Simulation summary

Q: What does r²SCAN on HSE06 geometries give for Tc on Ti's site in rutile TiO2 in P42/mnm (charge -1, spin 1, about D2h symmetry, nucleus: O with 3 Ti at 1.93 to 1.99 Å, 5.39 Å from the atom with the most spin, mean of 4 alike)?
A: The spin density integrated over the atom's Voronoi cell is 0.002 electrons.